DFT results

Q: What does r²SCAN give for an O atom (bonded to 2 In and 1 Zn; 3.41 Å from the defect) at an O vacancy holding one H (charge -1; as H on metal; the missing O was bonded to 1 In, 1 Ga and 1 Zn; nearest metals In at 1.5 Å, Ga at 1.7 Å, Zn at 1.9 Å, Zn at 3.4 Å and Zn at 3.4 Å) in InGaZnO4 in a low-density amorphous state at 5.24 g/cm³ (remark: such values missed their lab check; a learned potential made the glass; metals trap two of the electrons, and in HSE06 such forms are almost never as stable as charge +1)?
A: The oxygen-17 quadrupolar coupling C_Q is 4.83 MHz and the quadrupolar asymmetry parameter ηQ is 0.28.